DFT results

formula & space group & case & method & result \\
\hline
Zr3N2 & R-3m & - & r2SCAN & atomic volume 14.6 Å3/atom \\
FeCo4Pd & P3m1 & - & SevenNet-l3i5 (machine-learned potential) & lowest optical phonon frequency at Γ (imaginary shown as negative) 59.22 cm⁻¹ \\
SnBaLiNaO4 & I-4 & - & PBEsol & longitudinal wave velocity of the polycrystalline aggregate 4.664 km/s; transverse elastic wave velocity in the polycrystal 2.432 km/s; elastic Debye temperature θD 330.9 K \\
Hg4ZnMgSe4Te2 & Cm & at 8 GPa & HSE06 & computed VBM–CBM gap 1.36 eV \\